Calculated properties

harmonic transition-state theory on RPBE//rev-vdW-DF2 predicts that the reaction Ni(dmap)2* → Ni(CH3N(CH3)CH2C(CH3)O)(dmap)* + H* on Ni(111) (dmap: 1-dimethylamino-2-propoxide) (remark: the reactant is unbound in this method, so this means little) has a log10 of the forward rate coefficient in s⁻¹ at 200 °C of 9.1, a log10 of the forward rate coefficient in s⁻¹ at 300 °C of 10.0 and a log10 of the forward rate coefficient in s⁻¹ at 400 °C of 10.7. DFT (r2SCAN) gives a near-interfacial silicon vacancy in a SiO₂/Si₀.₇₅Ge₀.₂₅ heterostructure ((110) orientation, Si₀.₇₅Ge₀.₂₅ strained in plane to match silicon) (z = 2.9 Å into Si₀.₇₅Ge₀.₂₅, with z = 0 at interface 1) (remark: one site in one model; includes a wider rearrangement of the stack; its rebonding leaves an atom further out short of a bond; the same calculation in HSE06 missed its lab check) a Fermi level position above the Si₀.₇₅Ge₀.₂₅ VBM where the stable charge state changes between 0 and -2 of 0.50 eV. r2SCAN with HSE06 band edges predicts that Pb_Zn in zinc-blende ZnS (remark: such peaks were too low in GaN) has an emission peak energy for radiative electron capture in charge state +1 of 1.74 eV. DFT (r2SCAN) gives V_W on the Si–W-terminated C11b WSi₂(110) surface (unreconstructed surface) (remark: not checked against measurements; may not be converged with the cell's size; this ideal face wouldn't be stable in equilibrium) a hTST prefactor for jumps across [1̄10] of 20 THz and a magnitude of the imaginary mode frequency at the saddle point for the hop across [1̄10] of 2.7 THz.